We ran r2SCAN+U on LaCr3O6 (#63) and found that its total magnetic moment per atom is 0.0 μB per atom. We ran DFT-r2SCAN on UNbO5 (#12) and found that its total magnetic moment per atom is 0.0 μB per atom. We ran DFT-r2SCAN on Tl4AgGaTe4 (#23) and found that its total magnetic moment per atom is 0.0 μB per atom. When Ca2NiPdO6 (#12) is calculated with DFT-r2SCAN, the total magnetic moment per atom is 0.0 μB per atom. We ran DFT-r2SCAN on GdAlNb2O6 (C2) (remark: the magnetic order is undecided) and found that its total magnetic moment per atom is 0.7 μB per atom. We ran DFT-r2SCAN on Mg2MnAu3Sb3 (#44) and found that its total magnetic moment per atom is 0.0 μB per atom. When La3CuNi2O9 (#165) is calculated with DFT-r2SCAN, the total magnetic moment per atom is 0.0 μB per atom. We ran r2SCAN+U on La5W2O12 (#12) and found that its total magnetic moment per atom is 0.0 μB per atom. We ran r2SCAN+rVV10 on (NO)(BF4) (#62) and found that its total magnetic moment per atom is 0.0 μB per atom. We ran DFT-r2SCAN on Pd3PtHg4 (#139) and found that its total magnetic moment per atom is 0.0 μB per atom. We ran r2SCAN+U on AlVO4 (#35) and found that its total magnetic moment per atom is 0.0 μB per atom. When RuPo2 (Pa-3) is calculated with DFT-r2SCAN, the total magnetic moment per atom is 0.0 μB per atom. We ran r2SCANh on CdGa18P18S (P1) and found that its total magnetic moment per atom is 0.0 μB per atom. We ran r2SCAN+rVV10 on BaSn7S8 (#146) and found that its total magnetic moment per atom is 0.0 μB per atom. When PaMnGe (#12) is calculated with DFT-r2SCAN, the total magnetic moment per atom is 0.0 μB per atom. We ran DFT-r2SCAN on ScZrGeTe (#160) and found that its total magnetic moment per atom is 0.0 μB per atom. When Pt2Te3 (#194) is calculated with r2SCAN+D4, the total magnetic moment per atom is 0.0 μB per atom. We ran r2SCAN+rVV10 on AgCuHgZnBr6 (P2221) and found that its total magnetic moment per atom is 0.0 μB per atom. When Sc2O (Pn-3m) is calculated with DFT-r2SCAN, the total magnetic moment per atom is 0.0 μB per atom. When CuTiF6 (#13) is calculated with r2SCAN+U+rVV10, the total magnetic moment per atom is 0.0 μB per atom. When Si2BP (I-42d) is calculated with DFT-r2SCAN, the total magnetic moment per atom is 0.0 μB per atom. We ran DFT-PBEsol on LuNi2Cu2Be (Cmmm) and found that its total magnetic moment per atom is 0.0 μB per atom. When UOsTe (F-43m) is calculated with r2SCAN+rVV10, the total magnetic moment per atom is 0.0 μB per atom. When Pd3Se2 (#155) is calculated with DFT-r2SCAN, the total magnetic moment per atom is 0.0 μB per atom.